Compound	Space group	Functional	Theoretical bandgap energy [eV]
YSI	Pmmn	r²SCAN+rVV10	3.0
CsAgTe	P4/nmm	HSE06	1.8